DFT results

Q: What does r2SCAN+D4 give for the As2TeS6 (0 1 0) surface (space group C2/m)?
A: The workfunction is 5.30 eV.

Q: What does HSE06+D3 give for Ag2InAlTe4 (space group I-4)?
A: The atomic volume is 30.8 Å3/atom.

Q: What does r2SCAN meta-GGA give for KNaS2O7 (space group P-1)?
A: The formation energy is -1.78 eV per atom.

Task: estimate the r2SCAN meta-GGA result for VCo47Ga16 (space group Fmm2).
Answer: max. atomic moment 1.85 μB, μ_0M_s 1.24 T, modulus of the electron spin polarization P(EF) 63 % and E(lowest non-FM order) − E(FM) 31 meV per magnetic atom